Calculated properties

r²SCAN+rVV10 predicts that MoRu7Co2 [#8] has a density of states within about 0.4 eV of the Fermi level of 1.000 states/eV per atom.